| compound | space group | functional | result | expt. |
|---|---|---|---|---|
| FeCoPt$_{2}$ | P4/mmm, no. 123 | r²SCAN | density 15.36 g/cm³; decomposition energy (negative if stable) -28 meV/atom; E$_{coh}$ per atom 5.48 eV per atom; DOS at E$_{F}$ 0.42 per eV per atom | - |
| LuFe$_{2}$Ge$_{2}$ | P4/nmm, no. 129 | r²SCAN | density 8.93 g/cm³; decomposition energy (negative if stable) 142 meV/atom; E$_{coh}$ per atom 4.56 eV per atom; DOS at E$_{F}$ 0.55 per eV per atom | - |
| Cs2I | Pnma | PBE | density 2.66 g/cm³; decomposition energy (negative if stable) 60 meV/atom; E$_{coh}$ per atom 1.90 eV per atom; DOS at E$_{F}$ 0.54 per eV per atom | - |
| LiRhH$_{3}$ | Pm$\bar{3}$m, no. 221 | r²SCAN | density 4.78 g/cm³; decomposition energy (negative if stable) -53 meV/atom; E$_{coh}$ per atom 3.17 eV per atom; DOS at E$_{F}$ 0.12 per eV per atom | - |
| LiLaPtPb | F$\bar{4}$3m, no. 216 | PBE | density 10.32 g/cm³; decomposition energy (negative if stable) 66 meV/atom; E$_{coh}$ per atom 4.28 eV per atom; DOS at E$_{F}$ 0.00 per eV per atom | - |
| Fe$_{11}$Co$_{3}$Rh$_{2}$ | Pm$\bar{3}$m, no. 221 | r²SCAN | density 8.61 g/cm³; E$_{coh}$ per atom 4.92 eV per atom; DOS at E$_{F}$ 0.446 per eV per atom | - |
| Mn$_{3}$Al$_{2}$ | P4$_{1}$32, no. 213 | r²SCAN | density 4.97 g/cm³ | - |
| γ-MnS | P63mc | r2SCAN+rVV10 | density 3.43 g/cm³; decomposition energy (negative if stable) -62 meV/atom; E$_{coh}$ per atom 4.37 eV per atom | density 3.248 g/cm³ (wurtzite); MnS (Fm-3m): cohesive energy 4.03 eV per atom |